Calculated properties

formula & system & theory & remark & result \\
\hline
H-passivated Si(111) surface with one H bonded to each top-layer Si & band of the twist of CH2 bonded to C and N (3 modes per cell) at the reacting site after the step Si-H* + Hf(NEtMe)4 → Si-Hf(NEtMe)3* + HNEtMe, 1.2 nm² surface cell & rev-vdW-DF2 & the product may have lower forms & ω$_{harm}$ (intensity-weighted mean) 1291 cm-1 \\
low-cristobalite SiO$_{2}$(101) (single-silanol coverage: 4.9 nm⁻²) & band of the torsion of OH bonded to Si (one mode per cell) at the reacting site before the step O-Hf(C5H5)(NMe2)2* → O-HfH(C5H5)(NMe2)* + MeN=CH2 (earlier: HfCp(NMe2)3 binds at O-H and loses NMe2 as HNMe2), 1.6 nm² surface cell & rev-vdW-DF2 & such values missed their lab check in r2SCAN+rVV10 & harmonic wavenumber 1006 cm-1 \\